Calculated properties

Calculations on Cs2RbLuH6 (space group Fm-3m) with DFT-r2SCAN yield a ΔE vs. competing phases of 34 meV per atom.